Calculated properties

r²SCAN+rVV10 run on NbVS4 (Cmm2) finished: computed Eg (direct) = 0.59 eV
hybrid DFT (HSE06) run on BiBO3 (P21/c) finished: computed E_gap = 4.43 eV
r²SCAN+rVV10 run on C10H22PPt (P-1) finished: Pt 5d orbital occupancy per atom = 8.8, Pt 5d-band center vs. VBM (occupied states) = -1.85 eV, C 2p orbital occupancy per atom = 3.3, C 2p-band center vs. VBM (occupied states) = -4.98 eV, P 3p orbital occupancy per atom = 3.2, P 3p-band center vs. VBM (occupied states) = -3.17 eV
DFT (r2SCAN) run on CaSc3Se4 (P4/mmm) finished: mean atomic volume = 21.6 A^3/atom